Q: What does optB88-vdW//r2SCAN+rVV10 give for the reaction Hf(OiPr)4 → Hf(OiPr)3* + OiPr* (Hf(OiPr)4 = tetraisopropoxohafnium) on bare (110) face of molybdenum (supercell area of 1.54 nm²) (remark: not checked against measurements)?
A: The reaction energy (from the separated reactants to the adsorbed products, with the surface annealed) is -3.64 eV.